Calculated properties

r2SCAN predicts that the Mg-Zr-Ni compound Mg2ZrNi [P4mm] (remark: metallic, and in good metals electrons carry most of the heat) has a Pugh's ratio B/G of 1.83, a P-wave velocity VP of 4.99 km/s, a transverse wave speed cT of 2.81 km/s, an average elastic wave velocity vm of 3.12 km/s, a Debye temperature (ΘD) of 349 K and a minimal lattice thermal conductivity (k_min) of 0.83 W/m-K.

r2SCAN predicts that the Ba-Ca-Au compound Ba3Ca4Au4 [Immm] (remark: metallic, and in good metals electrons carry most of the heat) has a Pugh's ratio B/G of 3.23, a P-wave velocity VP of 2.65 km/s, a transverse wave speed cT of 1.24 km/s, an average elastic wave velocity vm of 1.40 km/s, a Debye temperature (ΘD) of 130 K and a minimal lattice thermal conductivity (k_min) of 0.28 W/m-K.

r2SCAN gives Mo3MnAl2C2 (molybdenum manganese aluminum carbide) [P3m1] (remark: metallic, and in good metals electrons carry most of the heat) a Pugh's ratio B/G of 1.55, a P-wave velocity VP of 7.00 km/s, a transverse wave speed cT of 4.12 km/s, an average elastic wave velocity vm of 4.56 km/s, a Debye temperature (ΘD) of 582 K and a minimal lattice thermal conductivity (k_min) of 1.6 W/m-K.

r2SCAN predicts that MnSrAsF [P4/nmm] has a Pugh's ratio B/G of 1.60, a P-wave velocity VP of 4.58 km/s, a transverse wave speed cT of 2.68 km/s, an average elastic wave velocity vm of 2.97 km/s, a Debye temperature (ΘD) of 329 K and a minimal lattice thermal conductivity (k_min) of 0.77 W/m-K.

r2SCAN+rVV10 predicts that SnCdSbAs [Cc] has a Pugh's ratio B/G of 2.26, a P-wave velocity VP of 3.75 km/s, a transverse wave speed cT of 1.98 km/s, an average elastic wave velocity vm of 2.21 km/s, a Debye temperature (ΘD) of 210 K and a minimal lattice thermal conductivity (k_min) of 0.43 W/m-K.

r2SCAN gives Ni4RhCu4 [I4/mmm] (remark: metallic, and in good metals electrons carry most of the heat) a Pugh's ratio B/G of 2.66, a P-wave velocity VP of 5.43 km/s, a transverse wave speed cT of 2.72 km/s, an average elastic wave velocity vm of 3.05 km/s, a Debye temperature (ΘD) of 404 K and a minimal lattice thermal conductivity (k_min) of 1.2 W/m-K.

r2SCAN predicts that Zr4CuSi4 (zirconium copper silicide) [C2/m] (remark: metallic, and in good metals electrons carry most of the heat) has a Pugh's ratio B/G of 1.47, a P-wave velocity VP of 6.97 km/s, a transverse wave speed cT of 4.16 km/s, an average elastic wave velocity vm of 4.61 km/s, a Debye temperature (ΘD) of 534 K and a minimal lattice thermal conductivity (k_min) of 1.3 W/m-K.

r2SCAN gives SrGa4S7 (strontium gallium sulfide) [Pmn21] a Pugh's ratio B/G of 1.73, a P-wave velocity VP of 3.38 km/s, a transverse wave speed cT of 1.93 km/s, an average elastic wave velocity vm of 2.15 km/s, a Debye temperature (ΘD) of 224 K and a minimal lattice thermal conductivity (k_min) of 0.49 W/m-K.

r2SCAN predicts that the Ti-Co-Cu compound Ti4CoCu [P4/mmm] (remark: metallic, and in good metals electrons carry most of the heat) has a Pugh's ratio B/G of 1.99, a P-wave velocity VP of 6.26 km/s, a transverse wave speed cT of 3.43 km/s, an average elastic wave velocity vm of 3.82 km/s, a Debye temperature (ΘD) of 464 K and a minimal lattice thermal conductivity (k_min) of 1.2 W/m-K.

r2SCAN predicts that the La-Ir-Pd-Al compound La2Ir3PdAl4 [P-4m2] (remark: metallic, and in good metals electrons carry most of the heat) has a Pugh's ratio B/G of 4.03, a P-wave velocity VP of 4.31 km/s, a transverse wave speed cT of 1.86 km/s, an average elastic wave velocity vm of 2.10 km/s, a Debye temperature (ΘD) of 234 K and a minimal lattice thermal conductivity (k_min) of 0.63 W/m-K.

r2SCAN+rVV10 gives C24H30B2N2O2 [P-1] a Pugh's ratio B/G of 2.16, a P-wave velocity VP of 3.83 km/s, a transverse wave speed cT of 2.05 km/s, an average elastic wave velocity vm of 2.29 km/s, a Debye temperature (ΘD) of 338 K and a minimal lattice thermal conductivity (k_min) of 1.1 W/m-K.

r2SCAN gives the Sr-Y-Pd-Ga compound SrYPd2Ga2 [P-3m1] (remark: metallic, and in good metals electrons carry most of the heat) a Pugh's ratio B/G of 3.17, a P-wave velocity VP of 3.89 km/s, a transverse wave speed cT of 1.83 km/s, an average elastic wave velocity vm of 2.06 km/s, a Debye temperature (ΘD) of 218 K and a minimal lattice thermal conductivity (k_min) of 0.53 W/m-K.

r2SCAN gives YMn2B6 (yttrium manganese boride) [Immm] (remark: metallic, and in good metals electrons carry most of the heat) a Pugh's ratio B/G of 1.16, a P-wave velocity VP of 9.13 km/s, a transverse wave speed cT of 5.79 km/s, an average elastic wave velocity vm of 6.37 km/s, a Debye temperature (ΘD) of 907 K and a minimal lattice thermal conductivity (k_min) of 2.6 W/m-K.

r2SCAN predicts that TiGe2O6 [C2/c] has a Pugh's ratio B/G of 1.76, a P-wave velocity VP of 6.36 km/s, a transverse wave speed cT of 3.62 km/s, an average elastic wave velocity vm of 4.02 km/s, a Debye temperature (ΘD) of 511 K and a minimal lattice thermal conductivity (k_min) of 1.4 W/m-K.

r2SCAN predicts that the La-In compound La3In7 [Cmmm] (remark: metallic, and in good metals electrons carry most of the heat) has a Pugh's ratio B/G of 1.87, a P-wave velocity VP of 3.35 km/s, a transverse wave speed cT of 1.87 km/s, an average elastic wave velocity vm of 2.08 km/s, a Debye temperature (ΘD) of 205 K and a minimal lattice thermal conductivity (k_min) of 0.43 W/m-K.

r2SCAN predicts that RhIr5B4 (rhodium iridium boride) [C2/m] (remark: metallic, and in good metals electrons carry most of the heat) has a Pugh's ratio B/G of 3.02, a P-wave velocity VP of 5.27 km/s, a transverse wave speed cT of 2.53 km/s, an average elastic wave velocity vm of 2.84 km/s, a Debye temperature (ΘD) of 373 K and a minimal lattice thermal conductivity (k_min) of 1.1 W/m-K.

r2SCAN+rVV10 gives AuS (gold sulfide) [C2/m] a Pugh's ratio B/G of 2.64, a P-wave velocity VP of 2.41 km/s, a transverse wave speed cT of 1.21 km/s, an average elastic wave velocity vm of 1.36 km/s, a Debye temperature (ΘD) of 145 K and a minimal lattice thermal conductivity (k_min) of 0.35 W/m-K.

r2SCAN predicts that SrZrSiO5 [C2/c] has a Pugh's ratio B/G of 2.13, a P-wave velocity VP of 6.62 km/s, a transverse wave speed cT of 3.56 km/s, an average elastic wave velocity vm of 3.97 km/s, a Debye temperature (ΘD) of 497 K and a minimal lattice thermal conductivity (k_min) of 1.3 W/m-K.

r2SCAN gives TlPrMo2O8 (thallium praseodymium molybdenum oxide) [P4/nnc] a Pugh's ratio B/G of 1.86, a P-wave velocity VP of 3.91 km/s, a transverse wave speed cT of 2.19 km/s, an average elastic wave velocity vm of 2.44 km/s, a Debye temperature (ΘD) of 288 K and a minimal lattice thermal conductivity (k_min) of 0.73 W/m-K.

r2SCAN gives ordered Mg2Sn0.5Ge0.5 [P4/mmm] a Pugh's ratio B/G of 1.20, a P-wave velocity VP of 5.60 km/s, a transverse wave speed cT of 3.52 km/s, an average elastic wave velocity vm of 3.87 km/s, a Debye temperature (ΘD) of 402 K and a minimal lattice thermal conductivity (k_min) of 0.85 W/m-K.

r2SCAN gives Ir2S3 (iridium sulfide) [R-3c] a Pugh's ratio B/G of 1.85, a P-wave velocity VP of 5.65 km/s, a transverse wave speed cT of 3.17 km/s, an average elastic wave velocity vm of 3.52 km/s, a Debye temperature (ΘD) of 413 K and a minimal lattice thermal conductivity (k_min) of 1.0 W/m-K.

r2SCAN predicts that CaRhIrO6 (calcium rhodium iridium oxide) [P-31c] has a Pugh's ratio B/G of 2.30, a P-wave velocity VP of 5.28 km/s, a transverse wave speed cT of 2.77 km/s, an average elastic wave velocity vm of 3.10 km/s, a Debye temperature (ΘD) of 395 K and a minimal lattice thermal conductivity (k_min) of 1.1 W/m-K.

r2SCAN predicts that Sc2Y2Ge2O [I4/mmm] (remark: metallic, and in good metals electrons carry most of the heat) has a Pugh's ratio B/G of 1.51, a P-wave velocity VP of 5.98 km/s, a transverse wave speed cT of 3.54 km/s, an average elastic wave velocity vm of 3.92 km/s, a Debye temperature (ΘD) of 432 K and a minimal lattice thermal conductivity (k_min) of 0.99 W/m-K.

r2SCAN predicts that Sc2RuAl3 [P63/mmc] (remark: metallic, and in good metals electrons carry most of the heat) has a Pugh's ratio B/G of 1.62, a P-wave velocity VP of 7.09 km/s, a transverse wave speed cT of 4.12 km/s, an average elastic wave velocity vm of 4.58 km/s, a Debye temperature (ΘD) of 528 K and a minimal lattice thermal conductivity (k_min) of 1.3 W/m-K.

r2SCAN predicts that Sr3Cu2RuO9 (strontium copper ruthenium oxide) [P-3m1] (remark: metallic, and in good metals electrons carry most of the heat) has a Pugh's ratio B/G of 2.07, a P-wave velocity VP of 6.51 km/s, a transverse wave speed cT of 3.53 km/s, an average elastic wave velocity vm of 3.94 km/s, a Debye temperature (ΘD) of 517 K and a minimal lattice thermal conductivity (k_min) of 1.5 W/m-K.

r2SCAN gives MgV2O6 [C2/m] a Pugh's ratio B/G of 1.65, a P-wave velocity VP of 4.79 km/s, a transverse wave speed cT of 2.77 km/s, an average elastic wave velocity vm of 3.08 km/s, a Debye temperature (ΘD) of 390 K and a minimal lattice thermal conductivity (k_min) of 1.0 W/m-K.

r2SCAN predicts that Er3CoSi3 (erbium cobalt silicide) [C2/m] (remark: metallic, and in good metals electrons carry most of the heat) has a Pugh's ratio B/G of 1.42, a P-wave velocity VP of 4.99 km/s, a transverse wave speed cT of 3.00 km/s, an average elastic wave velocity vm of 3.32 km/s, a Debye temperature (ΘD) of 371 K and a minimal lattice thermal conductivity (k_min) of 0.86 W/m-K.

r2SCAN gives the Ca-Ni compound Ca3Ni [Pnma] (remark: metallic, and in good metals electrons carry most of the heat) a Pugh's ratio B/G of 1.92, a P-wave velocity VP of 4.08 km/s, a transverse wave speed cT of 2.26 km/s, an average elastic wave velocity vm of 2.52 km/s, a Debye temperature (ΘD) of 236 K and a minimal lattice thermal conductivity (k_min) of 0.47 W/m-K.

r2SCAN predicts that Bi2EuO4I [P4/mmm] has a Pugh's ratio B/G of 1.79, a P-wave velocity VP of 3.81 km/s, a transverse wave speed cT of 2.16 km/s, an average elastic wave velocity vm of 2.40 km/s, a Debye temperature (ΘD) of 268 K and a minimal lattice thermal conductivity (k_min) of 0.64 W/m-K.

r2SCAN predicts that Y3ZnN [Cmcm] (remark: metallic, and in good metals electrons carry most of the heat) has a Pugh's ratio B/G of 1.73, a P-wave velocity VP of 5.15 km/s, a transverse wave speed cT of 2.94 km/s, an average elastic wave velocity vm of 3.27 km/s, a Debye temperature (ΘD) of 351 K and a minimal lattice thermal conductivity (k_min) of 0.80 W/m-K.

r2SCAN gives the Ti-Ta-Mo compound TiTaMo [C2/m] (remark: metallic, and in good metals electrons carry most of the heat) a Pugh's ratio B/G of 2.58, a P-wave velocity VP of 5.17 km/s, a transverse wave speed cT of 2.61 km/s, an average elastic wave velocity vm of 2.93 km/s, a Debye temperature (ΘD) of 341 K and a minimal lattice thermal conductivity (k_min) of 0.88 W/m-K.

r2SCAN gives RbLiHfF6 [P-31c] a Pugh's ratio B/G of 2.23, a P-wave velocity VP of 3.23 km/s, a transverse wave speed cT of 1.71 km/s, an average elastic wave velocity vm of 1.91 km/s, a Debye temperature (ΘD) of 221 K and a minimal lattice thermal conductivity (k_min) of 0.56 W/m-K.